* Sc6IrAu5 (space group Cmmm): DFT (r2SCAN) Sc 3d contribution to N(E_F) in states per eV per Sc atom 0.68, Ir 5d contribution to N(E_F) in states per eV per Ir atom 0.28, Au 5d contribution to N(E_F) in states per eV per Au atom 0.10
* SnPO4 (space group C2/m), 119Sn Mössbauer spectrum: DFT (r2SCAN) ⟨δ⟩ relative to CaSnO3 or SnO2 2.23 mm/s
* Tm5Mg24 (space group I-43m): DFT (r2SCAN) plasma energy ħω_p 2.81 eV, √⟨v_F²⟩ 3.33 ×10⁵ m/s, λ × ρ_0 24.5 ×10⁻¹⁶ Ω m²
* SrLaGe2 (space group Pmc21): DFT (r2SCAN) B_0 53 GPa
* YIrGaAl4 (space group P4/mmm): DFT (r2SCAN) electric field gradient V_zz at Y -0.26 ×10²¹ V/m², Y quadrupolar asymmetry parameter η_Q 0.00, electric field gradient V_zz at Ga 3.95 ×10²¹ V/m², Ga quadrupolar asymmetry parameter η_Q 0.00, Ga NQCC (absolute value) 16.3 MHz, highest Ga NQR frequency 8.17 MHz
* HfZn5 (space group Cmmm): DFT (r2SCAN) absorption cross section per particle volume (C_abs/V) for a small sphere immersed in water, 400 to 700 nm 14 μm²/μm³, absorption cross section per particle volume (C_abs/V) for a small sphere immersed in water, 700 to 1350 nm 5.2 μm²/μm³
* Ni6InBi (space group P4/mmm): DFT (r2SCAN) electric field gradient V_zz at In -0.22 ×10²¹ V/m², In quadrupolar asymmetry parameter η_Q 0.00, In NQCC (absolute value) 4.19 MHz, highest In NQR frequency 0.698 MHz, electric field gradient V_zz at Bi 4.66 ×10²¹ V/m², Bi quadrupolar asymmetry parameter η_Q 0.00
* La3B2N3 (space group P2/m): DFT (r2SCAN) electron occupation of the 5d subshell per lanthanum atom 1.5, occupied La 5d band center relative to the Fermi level -2.77 eV, electron occupation of the 4f subshell per lanthanum atom 0.2, occupied La 4f band center relative to the Fermi level -2.28 eV, electron occupation of the 2p subshell per boron atom 2.0, occupied B 2p band center relative to the Fermi level -4.00 eV
* CaLa2YSb4 (space group P2/m): r2SCAN+rVV10 electron occupation of the 5p subshell per antimony atom 4.0, occupied Sb 5p band center relative to the Fermi level -1.27 eV
* HfRhIn5 (space group P4/mmm): DFT (r2SCAN) Hf 5d contribution to N(E_F) in states per eV per Hf atom 0.76, Rh 4d contribution to N(E_F) in states per eV per Rh atom 0.36, In 5s contribution to N(E_F) in states per eV per In atom 0.064, In 5p contribution to N(E_F) in states per eV per In atom 0.17
* BaAlOsO6 (space group P312): r2SCAN shifted to the HSE06 gap RI at 589 nm (polarization ⊥ c) 2.55, index of refraction along c at a wavelength of 589 nm 2.41
* Cd3Ga2Te6 (space group C2): r2SCAN+rVV10 shifted to the HSE06 gap 589 nm refractive index along an indicatrix axis inclined at 8° to a 3.25, refractive index along the b axis at 589 nm 3.29, n(589 nm) nearly ⊥ ab 3.30
* SrYAgTe3 (space group P21/m): r2SCAN+rVV10 mean atoms-in-molecules (AIM) basin volume for Ag 21.3 Å³, mean atoms-in-molecules (AIM) basin volume for Sr 20.6 Å³, mean atoms-in-molecules (AIM) basin volume for Y 16.2 Å³, mean atoms-in-molecules (AIM) basin volume for Te 43.4 Å³
* HfZrRh (space group Cmcm): DFT (r2SCAN) absorption cross section per particle volume (C_abs/V) for a small sphere immersed in water, 400 to 700 nm 13 μm²/μm³, absorption cross section per particle volume (C_abs/V) for a small sphere immersed in water, 700 to 1350 nm 5.1 μm²/μm³
* HfZrCoIr (space group F-43m): DFT (r2SCAN) electron occupation of the 5d subshell per iridium atom 7.9, occupied Ir 5d band center relative to the Fermi level -3.84 eV
* Cu4O(SeO3)3 (space group P-1): DFT (r2SCAN) bandgap pressure coefficient α_P 6.0 meV/GPa, calculated hydrostatic deformation potential of the gap (dE_g/dlnV) -0.20 eV, calculated dE_g^dir/d ln V -0.16 eV, relative change in magnetic moment per unit volumetric strain, (dM/M)/(dV/V) -0.04, hydrostatic bulk modulus 33.6 GPa